Relaxed structures from a DFT study of a regular Si-N bond near the interface of Si3N4 on Si(001)

They can include metastable forms and reference structures, such as a clean host or a free molecule. Learned potentials proposed many of the starting structures, and made any amorphous part.

A reaction's end (H20N72OSi163), relaxed in r2SCAN:
256
Lattice="11.5491 0 0 0 11.5491 0 0.5542 0.4135 28.1478" pbc="T T T"
N 6.868 3.531 0.035
N 11.414 5.03 0.078
Si 6.585 8.949 0.073
N 6.581 10.637 0.144
H 0.122 5.991 0.268
N 4.046 3.941 0.467
N 4.172 0.221 0.586
Si 9.733 0.461 0.809
Si 9.947 4.555 0.991
Si 9.739 8.464 0.987
Si 2.487 3.472 1.15
Si 5.646 3.803 1.221
Si 2.816 7.736 1.325
Si 2.561 11.524 1.253
Si 5.66 11.418 1.431
Si 5.211 7.837 1.553
Si 9.979 2.375 2.226
Si 2.127 5.675 2.34
Si 9.78 6.391 2.379
Si 5.885 5.813 2.51
Si 9.636 10.211 2.485
Si 5.994 1.927 2.583
Si 2.165 9.644 2.581
Si 2.271 1.818 2.706
Si 5.716 9.68 2.939
Si 8.037 2.18 3.72
Si 0.19 6.068 3.703
Si 0.206 2.163 3.792
Si 7.873 6.06 3.764
Si 0.1 9.898 3.769
Si 3.963 5.784 3.886
Si 7.825 9.861 3.951
Si 4.145 1.946 4.057
Si 3.836 9.745 4.225
Si 0.177 4.125 5.111
Si 7.921 4.095 5.112
Si 0.16 7.94 5.138
Si 0.159 0.242 5.189
Si 7.88 0.291 5.211
Si 7.843 7.894 5.229
Si 4.037 3.942 5.301
Si 3.939 7.71 5.317
Si 3.992 0.139 5.49
Si 9.816 4.081 6.509
Si 9.794 7.871 6.537
Si 9.793 0.208 6.577
Si 2.052 4.048 6.563
Si 6.01 4.05 6.555
Si 2.009 7.863 6.609
Si 5.922 7.852 6.589
Si 2 0.221 6.683
Si 6.001 0.21 6.671
Si 9.79 2.172 7.902
Si 9.795 5.969 7.928
Si 5.953 9.778 7.948
Si 9.772 9.796 7.904
Si 2.019 2.17 7.982
Si 5.958 2.167 7.973
Si 5.952 5.95 7.953
Si 2.037 5.95 7.956
Si 2.044 9.787 7.963
Si 3.987 2.176 9.288
Si 7.89 2.178 9.306
Si 11.658 2.171 9.334
Si 3.991 5.979 9.278
Si 7.869 5.975 9.304
Si 11.69 5.952 9.328
Si 4.004 9.8 9.279
Si 7.865 9.777 9.303
Si 11.663 9.767 9.3
Si 3.986 0.201 10.578
Si 7.858 0.209 10.586
Si 11.659 0.179 10.581
Si 3.968 4.092 10.672
Si 7.858 4.093 10.706
Si 11.688 4.077 10.731
Si 3.988 7.882 10.671
Si 7.85 7.871 10.699
Si 11.679 7.862 10.7
Si 2.04 0.197 11.895
Si 5.918 0.26 11.91
Si 9.763 11.687 11.95
Si 5.89 4.12 12.027
Si 2.077 4.094 12.086
Si 9.771 4.088 12.086
Si 9.759 7.802 12.076
Si 2.064 7.888 12.052
Si 5.905 7.888 12.054
Si 2.089 2.072 13.284
Si 9.769 2.069 13.26
Si 5.832 2.162 13.307
Si 9.788 9.768 13.332
Si 2.061 9.888 13.314
Si 5.95 9.911 13.27
Si 2.061 5.999 13.519
Si 5.863 5.984 13.497
Si 9.752 5.944 13.578
Si 7.812 2.004 14.517
Si 11.695 2.029 14.575
Si 7.855 9.729 14.649
Si 4.03 10.138 14.582
Si 3.931 2.235 14.728
Si 11.698 9.795 14.704
Si 7.755 5.839 14.905
Si 3.966 6.107 14.938
Si 11.714 5.941 14.955
Si 2.883 4.12 15.743
Si 4.099 8.301 15.929
Si 7.884 11.695 15.907
Si 11.653 11.739 16.017
Si 7.786 3.713 16.07
Si 11.641 3.815 16.053
Si 7.771 7.854 16.125
Si 4.049 0.386 16.174
Si 11.825 7.983 16.227
H 9.59 9.779 17.17
Si 9.696 0.673 17.292
Si 9.729 3.14 17.275
Si 9.734 8.287 17.309
Si 5.902 8.485 17.423
Si 2.35 8.674 17.385
Si 6.111 11.628 17.414
Si 2.002 11.795 17.408
H 4.183 3.605 17.489
Si 1.661 3.305 17.715
O 4.762 2.898 17.836
Si 6.392 2.996 17.789
N 6.092 10.06 18.185
N 2.113 10.242 18.262
N 1.601 1.62 18.518
N 2.777 7.423 18.544
N 6.6 1.351 18.581
H 6.388 6.614 18.742
N 5.659 7.319 18.694
N 9.805 3.958 18.913
H 11.591 7.19 18.936
H 6.835 10.003 18.893
N 6.747 4.267 18.971
N 1.307 4.532 18.96
N 4.024 5.071 19.421
Si 4.187 6.807 19.38
Si 9.932 11.134 19.409
N 11.142 9.87 19.468
Si 1.374 7.329 19.553
Si 9.835 8.689 19.622
Si 8.278 4.056 19.751
Si 11.33 4.23 19.781
Si 1.261 10.133 19.795
Si 0.766 1.339 20.071
H 4.298 2.218 20.077
Si 5.398 4.279 20.098
N 8.752 10.052 20.14
N 10.659 0.829 20.287
Si 6.574 1.551 20.286
Si 2.469 4.88 20.252
H 10.049 1.618 20.465
N 5.088 2.592 20.613
N 1.679 8.726 20.564
N 0.5 2.9 20.676
N 7.797 2.638 20.751
N 1.777 6.324 20.83
N 1.608 11.517 20.829
H 4.05 10.207 20.891
N 9.327 7.744 21.013
H 6.153 8.61 21.094
N 8.414 5.052 21.16
N 4.201 7.129 21.175
N 10.975 5.054 21.298
Si 2.627 7.708 21.535
N 6.035 0.523 21.577
N 5.779 4.964 21.633
H 6.59 5.576 21.623
Si 8.385 9.193 21.621
Si 9.64 6.149 21.726
N 3.109 4.322 21.784
N 6.654 9.178 21.777
N 4.026 10.371 21.9
Si 11.274 3.475 22.068
Si 8.323 3.606 22.086
Si 4.928 1.716 22.248
Si 4.318 5.649 22.186
Si 2.671 11.432 22.236
N 3.218 1.541 22.357
N 9.807 2.787 22.436
Si 5.73 10.509 22.35
H 11.624 8.749 22.49
Si 2.53 3.08 22.837
H 11.052 11.562 22.814
N 11.34 7.959 23.06
N 2.455 8.063 23.124
N 0.853 3.005 23.228
N 8.999 9.527 23.253
N 9.336 6.405 23.461
N 5.489 2.021 23.847
N 8.012 3.798 23.783
N 2.134 10.819 23.82
N 10.927 11.514 23.825
N 8.255 0.927 23.879
N 4.268 5.912 23.893
Si 1.142 7.412 23.934
Si 9.857 8.076 23.857
Si 9.136 2.398 23.954
N 6.081 10.8 24.043
N 1.399 5.766 24.069
H 4.479 7.909 24.244
Si 9.268 11.064 24.2
Si 2.703 9.225 24.336
N 3.126 3.508 24.364
Si 6.633 0.852 24.483
H 0.641 5.252 24.511
Si 8.435 5.324 24.53
Si 2.865 5.186 24.733
N 4.339 8.804 24.704
Si 0.835 11.525 24.787
Si 12.01 2.724 24.855
N 7.078 6.293 24.909
Si 5.529 5.632 25.024
N 10.308 2.487 25.118
Si 4.496 2.791 25.096
N 1.435 8.41 25.336
Si 5.588 9.743 25.329
N 1.331 1.473 25.539
N 10.13 8.39 25.577
N 5.267 4.135 25.802
N 11.98 4.083 25.89
N 8.839 10.827 25.875
N 9.158 4.881 26.052
N 6.601 0.996 26.213
N 11.929 10.698 26.158
N 3.953 1.719 26.324
Si 10.349 3.716 26.283
N 7.007 8.832 26.299
Si 11.698 9.022 26.281
Si 8.847 9.215 26.376
N 2.84 5.332 26.47
Si 6.791 7.07 26.465
N 4.763 10.564 26.543
N 5.211 6.519 26.566
Si 5.057 0.62 27.022
Si 2.331 1.712 26.953
H 4.063 10.024 27.035
Si 4.46 5.065 27.076
Si 8.032 11.932 27.056
Si 1.441 4.577 27.153
H 10.346 3.258 27.669
Si 8.605 5.078 27.713
N 7.81 6.577 27.709
Si 12.022 11.072 27.838
N 9.061 1.34 27.903
N 2.078 3.184 27.932
H 2.997 8.336 28.039
N 11.627 9.241 28.044
N 2.06 11.882 28.004
H 7.761 2.976 28.133
H 8.396 7.308 28.103
N 8.863 8.994 28.082

A reaction's end (H20N72OSi163), relaxed in HSE06:
256
Lattice="11.5491 0 0 0 11.5491 0 0.5542 0.4135 28.1478" pbc="T T T"
N 6.872 3.532 0.036
Si 6.563 8.944 0.035
N 11.415 5.009 0.107
N 6.554 10.631 0.124
H 0.096 5.983 0.259
N 4.048 3.945 0.468
N 4.159 0.223 0.576
Si 9.713 0.452 0.804
Si 9.931 4.548 0.983
Si 9.722 8.471 0.964
Si 2.494 3.465 1.146
Si 5.648 3.802 1.216
Si 2.552 11.521 1.238
Si 2.825 7.724 1.347
Si 5.646 11.409 1.413
Si 5.218 7.832 1.556
Si 9.968 2.363 2.221
Si 2.133 5.66 2.348
Si 9.778 6.388 2.372
Si 5.893 5.806 2.513
Si 9.637 10.203 2.484
Si 5.993 1.915 2.576
Si 2.173 9.641 2.584
Si 2.272 1.807 2.705
Si 5.72 9.677 2.934
Si 8.037 2.158 3.726
Si 0.19 6.053 3.702
Si 0.204 2.147 3.789
Si 7.882 6.05 3.772
Si 0.105 9.882 3.769
Si 3.972 5.771 3.889
Si 7.83 9.847 3.955
Si 4.15 1.93 4.057
Si 3.845 9.737 4.226
Si 0.184 4.107 5.111
Si 7.932 4.077 5.117
Si 0.172 7.924 5.142
Si 0.167 0.223 5.195
Si 7.897 0.269 5.227
Si 7.857 7.885 5.242
Si 4.049 3.927 5.302
Si 3.953 7.698 5.317
Si 4.008 0.124 5.498
Si 9.83 4.056 6.517
Si 9.812 0.178 6.602
Si 2.064 4.03 6.563
Si 6.022 4.03 6.56
Si 2.025 7.845 6.613
Si 5.933 7.837 6.598
Si 9.813 7.857 6.553
Si 2.014 0.202 6.689
Si 6.016 0.185 6.686
Si 9.812 2.149 7.917
Si 9.813 5.947 7.936
Si 5.978 2.146 7.98
Si 2.039 2.153 7.986
Si 2.055 5.931 7.959
Si 5.968 5.93 7.957
Si 2.069 9.766 7.974
Si 5.973 9.754 7.973
Si 9.807 9.766 7.951
Si 7.909 2.148 9.315
Si 11.686 2.149 9.348
Si 4.008 2.153 9.294
Si 7.886 5.946 9.309
Si 11.712 5.931 9.336
Si 4.009 5.955 9.285
Si 7.884 9.736 9.338
Si 4.02 9.773 9.305
Si 11.718 9.743 9.351
Si 4.016 0.184 10.595
Si 7.89 0.181 10.6
Si 11.715 0.174 10.623
Si 3.998 4.068 10.679
Si 7.878 4.064 10.711
Si 11.716 4.059 10.739
Si 4.015 7.844 10.698
Si 7.869 7.816 10.736
Si 11.727 7.816 10.745
Si 5.95 0.22 11.921
Si 2.102 0.202 11.955
Si 5.914 4.081 12.042
Si 9.797 11.67 11.963
Si 2.111 4.076 12.095
Si 9.796 4.069 12.083
Si 2.119 7.827 12.12
Si 5.917 7.825 12.1
Si 9.793 7.783 12.1
Si 5.884 2.123 13.312
Si 9.804 2.058 13.26
Si 9.789 9.756 13.348
Si 2.071 9.852 13.327
Si 5.977 9.867 13.276
Si 2.144 2.099 13.352
Si 2.143 5.926 13.599
Si 5.879 5.907 13.559
Si 9.801 5.916 13.579
Si 7.857 2.015 14.528
Si 11.722 2.021 14.588
Si 4.045 10.022 14.565
Si 7.861 9.743 14.68
Si 11.7 9.774 14.704
Si 4.026 2.178 14.787
Si 7.817 5.844 14.908
Si 11.756 5.923 14.973
Si 4.026 5.914 15.119
Si 7.837 11.723 15.933
Si 4.118 8.218 15.966
Si 11.631 11.72 16.007
Si 4.013 0.271 16.131
Si 7.881 3.744 16.066
Si 11.71 3.794 16.085
Si 7.774 7.861 16.134
Si 11.831 7.971 16.234
Si 4.003 3.78 16.576
H 9.617 9.801 17.13
Si 9.684 0.676 17.279
Si 9.801 3.149 17.283
Si 9.739 8.309 17.302
Si 2.343 8.668 17.381
Si 6.021 11.7 17.411
Si 1.977 11.781 17.38
Si 5.913 8.523 17.45
Si 6.212 3.207 17.646
Si 1.783 3.301 17.724
N 6.129 10.113 18.148
N 2.056 10.227 18.229
N 1.533 1.637 18.45
N 6.375 1.56 18.456
N 2.768 7.428 18.54
N 5.65 7.367 18.723
H 6.371 6.656 18.785
N 9.812 3.999 18.871
N 6.67 4.337 18.944
N 1.34 4.517 18.944
H 11.588 7.187 18.886
H 6.857 10.074 18.867
O 4.01 0.519 19.254
N 4.027 5.092 19.428
Si 4.179 6.829 19.397
Si 9.918 11.146 19.402
H 4.122 1.442 19.522
Si 1.359 7.326 19.533
N 11.117 9.879 19.451
Si 9.811 8.707 19.614
Si 8.242 4.075 19.677
H 3.205 11.804 19.722
Si 11.334 4.244 19.759
Si 1.227 10.13 19.772
Si 0.743 1.36 20.033
N 8.74 10.066 20.117
Si 6.466 1.685 20.225
Si 5.386 4.3 20.177
N 10.653 0.838 20.269
Si 2.481 4.894 20.255
H 10.038 1.612 20.497
N 1.638 8.727 20.543
N 7.845 2.639 20.631
N 5.123 2.692 20.683
N 0.493 2.914 20.653
N 1.752 6.329 20.813
N 1.624 11.535 20.771
H 4.05 10.264 20.899
N 9.305 7.764 20.996
N 8.407 5.059 21.092
H 6.137 8.682 21.058
N 4.161 7.165 21.174
N 10.961 5.064 21.271
N 6.049 0.585 21.543
Si 2.585 7.719 21.523
H 6.541 5.764 21.603
Si 8.361 9.219 21.605
N 5.789 5.09 21.657
Si 9.611 6.157 21.692
N 3.105 4.369 21.8
N 6.638 9.233 21.752
N 4.018 10.413 21.906
Si 11.26 3.487 22.044
Si 8.322 3.603 22.004
Si 4.917 1.795 22.169
Si 4.295 5.697 22.2
Si 2.67 11.475 22.239
N 3.194 1.577 22.349
Si 5.729 10.591 22.311
N 9.797 2.778 22.387
H 11.604 8.737 22.469
Si 2.521 3.107 22.829
H 11.021 11.585 22.811
N 11.317 7.957 23.046
N 2.42 8.084 23.109
N 0.839 3.043 23.211
N 8.984 9.547 23.232
N 9.294 6.424 23.424
N 8.014 3.814 23.712
N 5.454 2.035 23.826
Si 9.829 8.089 23.828
N 2.097 10.847 23.799
N 10.896 11.536 23.82
N 8.238 0.951 23.878
Si 9.122 2.418 23.911
N 4.232 5.941 23.907
Si 1.118 7.429 23.932
N 6.075 10.825 24.02
N 1.379 5.79 24.098
H 4.438 7.936 24.242
Si 9.237 11.083 24.189
Si 2.673 9.255 24.309
N 3.093 3.522 24.371
Si 6.603 0.884 24.457
H 0.622 5.277 24.539
Si 8.406 5.329 24.486
Si 2.845 5.197 24.745
N 4.305 8.836 24.692
Si 12.006 2.753 24.838
Si 0.805 11.55 24.775
N 7.052 6.292 24.896
Si 5.5 5.64 25.019
N 10.3 2.527 25.071
Si 4.474 2.792 25.075
N 1.409 8.445 25.316
Si 5.568 9.771 25.296
N 1.307 1.49 25.533
N 10.106 8.406 25.55
N 5.238 4.14 25.791
N 11.965 4.091 25.902
N 8.812 10.834 25.861
N 9.13 4.891 26.018
N 11.899 10.722 26.146
N 6.584 1.009 26.198
N 3.935 1.724 26.316
Si 10.325 3.731 26.254
N 6.989 8.835 26.287
Si 11.668 9.047 26.254
Si 6.776 7.069 26.448
Si 8.826 9.224 26.356
N 2.825 5.335 26.486
N 4.762 10.573 26.533
N 5.198 6.517 26.564
Si 2.318 1.715 26.944
Si 5.048 0.628 27.007
H 4.045 10.035 26.997
Si 8.006 11.933 27.04
Si 4.449 5.062 27.072
Si 1.432 4.57 27.163
H 10.273 3.248 27.635
Si 8.592 5.083 27.685
N 7.794 6.581 27.698
Si 12.001 11.079 27.826
N 9.037 1.321 27.909
N 2.077 3.18 27.939
N 11.604 9.256 28.02
N 2.039 11.886 28
H 7.764 2.979 28.13
H 8.387 7.313 28.075
H 3 8.322 28.065
N 8.846 8.995 28.063

A reaction's end (H20N72OSi163), relaxed in HSE06:
256
Lattice="11.5491 0 0 0 11.5491 0 0.5542 0.4135 28.1478" pbc="T T T"
N 6.863 3.517 0.039
N 11.407 5.001 0.1
Si 6.573 8.925 0.066
N 6.568 10.611 0.158
H 0.085 5.975 0.251
N 4.038 3.955 0.48
N 4.161 0.211 0.606
Si 9.721 0.44 0.814
Si 9.931 4.536 0.99
Si 9.73 8.452 0.976
Si 2.484 3.466 1.154
Si 5.641 3.796 1.22
Si 2.549 11.515 1.261
Si 2.821 7.723 1.354
Si 5.649 11.396 1.439
Si 5.211 7.823 1.572
Si 9.97 2.358 2.222
Si 2.123 5.661 2.351
Si 9.776 6.378 2.377
Si 5.887 5.798 2.52
Si 9.635 10.193 2.485
Si 5.989 1.914 2.579
Si 2.167 9.636 2.595
Si 2.267 1.811 2.711
Si 5.714 9.665 2.952
Si 8.032 2.168 3.718
Si 0.184 6.058 3.706
Si 0.2 2.156 3.789
Si 7.876 6.054 3.773
Si 0.098 9.885 3.771
Si 3.963 5.775 3.889
Si 7.827 9.849 3.955
Si 4.146 1.939 4.057
Si 3.836 9.738 4.236
Si 0.176 4.114 5.11
Si 7.924 4.084 5.112
Si 0.161 7.931 5.141
Si 0.157 0.233 5.185
Si 7.883 0.281 5.209
Si 7.849 7.89 5.241
Si 4.041 3.934 5.302
Si 3.941 7.701 5.322
Si 4 0.134 5.49
Si 9.819 4.07 6.511
Si 9.803 7.871 6.55
Si 9.794 0.197 6.576
Si 2.055 4.04 6.558
Si 6.015 4.043 6.555
Si 5.924 7.85 6.595
Si 2.01 7.858 6.613
Si 2.005 0.218 6.671
Si 6.008 0.201 6.672
Si 9.794 2.159 7.898
Si 9.802 5.96 7.927
Si 9.783 9.798 7.923
Si 2.028 2.161 7.973
Si 5.967 2.158 7.97
Si 2.04 5.94 7.951
Si 5.96 5.944 7.952
Si 2.053 9.792 7.957
Si 5.959 9.776 7.959
Si 3.995 2.166 9.28
Si 7.897 2.163 9.303
Si 11.668 2.155 9.319
Si 11.697 5.943 9.326
Si 3.995 5.975 9.27
Si 7.878 5.967 9.303
Si 4.004 9.805 9.284
Si 7.871 9.77 9.319
Si 11.689 9.795 9.31
Si 4 0.206 10.592
Si 7.872 0.205 10.598
Si 11.693 0.203 10.622
Si 3.98 4.084 10.656
Si 7.867 4.079 10.696
Si 11.692 4.051 10.709
Si 3.995 7.878 10.665
Si 7.86 7.854 10.71
Si 11.697 7.873 10.672
Si 5.932 0.247 11.922
Si 2.083 0.243 11.953
Si 5.897 4.101 12.013
Si 2.066 7.917 12.038
Si 9.775 11.695 11.968
Si 2.081 4.083 12.054
Si 9.784 4.058 12.067
Si 9.797 7.823 12.055
Si 5.904 7.875 12.056
Si 9.756 2.067 13.295
Si 5.848 2.156 13.309
Si 9.8 9.772 13.338
Si 2.075 9.9 13.327
Si 5.964 9.893 13.276
Si 2.142 2.132 13.365
Si 2.02 6.007 13.436
Si 9.811 5.942 13.5
Si 5.857 5.957 13.482
Si 7.788 2.019 14.572
Si 11.706 2.039 14.585
Si 4.046 10.12 14.589
Si 7.87 9.733 14.655
Si 11.709 9.808 14.711
Si 4.022 2.257 14.826
Si 7.839 5.856 14.785
Si 11.728 5.951 14.942
Si 3.875 6.075 14.856
Si 4.061 8.231 15.875
Si 7.858 11.683 15.944
Si 7.841 3.832 16.025
Si 11.677 11.753 16.026
Si 11.644 3.813 16.078
Si 7.812 7.806 16.065
Si 4.129 0.339 16.213
Si 11.828 7.993 16.231
Si 3.817 4.172 16.311
H 9.585 9.788 17.14
Si 9.7 0.672 17.269
Si 9.732 3.158 17.279
Si 5.887 8.264 17.326
Si 9.733 8.298 17.308
Si 2.057 0.259 17.382
Si 5.92 3.889 17.368
Si 2.36 8.661 17.38
Si 6.157 11.415 17.527
Si 1.775 3.389 17.677
O 5.11 2.549 17.863
N 6.071 9.789 18.09
N 2.135 10.242 18.234
H 5.722 1.856 18.302
N 1.69 1.689 18.462
N 2.764 7.385 18.523
N 5.615 7.147 18.614
H 6.339 6.451 18.76
N 6.592 0.796 18.858
N 9.759 3.965 18.897
N 6.646 4.423 18.929
N 1.282 4.549 18.935
H 11.58 7.202 18.922
H 6.669 9.729 18.914
N 3.972 4.99 19.448
Si 4.156 6.729 19.366
N 11.17 9.862 19.433
Si 9.959 11.131 19.377
Si 1.368 7.318 19.539
Si 9.856 8.696 19.631
Si 8.18 4.077 19.684
Si 11.297 4.23 19.757
Si 1.287 10.134 19.766
Si 0.828 1.37 20.009
H 4.286 2.139 20.115
Si 5.367 4.21 20.125
N 10.723 0.855 20.181
N 8.813 10.059 20.159
Si 6.581 1.429 20.346
H 10.112 1.645 20.341
Si 2.418 4.85 20.277
N 1.701 8.722 20.535
N 5.085 2.521 20.623
N 0.52 2.918 20.649
N 7.721 2.679 20.691
N 1.755 6.319 20.827
N 1.65 11.534 20.778
H 4.077 10.192 20.916
N 9.328 7.747 21.009
N 8.383 5.056 21.116
N 4.191 7.086 21.156
H 6.135 8.594 21.171
N 10.944 5.036 21.282
Si 2.626 7.693 21.519
H 6.561 5.507 21.627
Si 8.394 9.205 21.616
N 5.744 4.905 21.657
Si 9.606 6.141 21.704
N 6.078 0.547 21.751
N 3.072 4.311 21.807
N 6.664 9.211 21.782
N 4.039 10.381 21.917
Si 11.256 3.452 22.043
Si 8.316 3.601 22.027
Si 4.292 5.615 22.187
Si 2.677 11.438 22.224
Si 4.934 1.722 22.303
N 3.218 1.539 22.387
N 9.784 2.744 22.379
Si 5.735 10.52 22.406
H 11.612 8.723 22.475
H 11.029 11.562 22.828
Si 2.513 3.067 22.858
N 11.328 7.943 23.053
N 2.446 8.058 23.107
N 0.831 2.994 23.216
N 9 9.531 23.253
N 9.302 6.41 23.44
N 8.024 3.802 23.733
Si 9.843 8.073 23.842
N 2.107 10.819 23.798
N 10.905 11.522 23.837
N 8.241 0.927 23.912
N 5.469 2.032 23.907
Si 9.123 2.396 23.918
N 4.244 5.9 23.895
Si 1.134 7.406 23.922
N 1.387 5.763 24.084
N 6.073 10.784 24.101
Si 9.25 11.062 24.215
H 4.443 7.905 24.275
Si 2.681 9.229 24.315
N 3.093 3.496 24.392
Si 6.616 0.848 24.51
H 0.628 5.255 24.527
Si 8.415 5.318 24.506
Si 2.848 5.178 24.746
N 4.31 8.81 24.714
Si 12.002 2.724 24.849
Si 0.821 11.526 24.782
N 7.054 6.272 24.913
Si 5.5 5.626 25.029
N 10.298 2.512 25.079
Si 4.468 2.785 25.132
N 1.417 8.416 25.314
Si 5.564 9.729 25.366
N 1.312 1.469 25.546
N 10.115 8.386 25.565
N 5.23 4.139 25.822
N 11.968 4.075 25.897
N 8.821 10.813 25.888
N 9.138 4.882 26.034
N 6.585 0.982 26.243
N 11.924 10.695 26.154
N 3.934 1.702 26.349
Si 10.33 3.719 26.262
N 6.99 8.815 26.316
Si 11.681 9.021 26.262
Si 8.834 9.201 26.376
N 2.818 5.334 26.486
Si 6.776 7.051 26.466
N 5.19 6.521 26.564
N 4.749 10.542 26.587
Si 5.044 0.603 27.042
Si 2.312 1.7 26.965
Si 4.437 5.073 27.087
H 4.029 10.017 27.061
Si 8.014 11.912 27.073
Si 1.428 4.562 27.163
H 10.287 3.235 27.643
Si 8.591 5.064 27.699
N 7.789 6.559 27.715
Si 12.006 11.058 27.834
N 9.045 1.314 27.921
N 2.074 3.175 27.942
N 11.61 9.235 28.027
N 2.039 11.874 28.018
H 7.752 2.963 28.137
H 8.379 7.292 28.096
H 3 8.323 28.071
N 8.851 8.969 28.079
